We ran r²SCAN on an extra Rh atom in borosilicate glass with four B to 15 Si (charge 0, mean over cells' lowest sites) (remark: this method missed its lab check; the glass is a bond-switching model) and found that its distance from Rh to its nearest atom is 2.10 Å.
When an Rh atom inserted into amorphous ZrSiO4 (net charge +1, mean of per-cell minimum-energy sites) is calculated with r²SCAN (remark: this method missed its lab check; a learned potential made the glass), the distance from Rh to its nearest atom is 2.04 Å.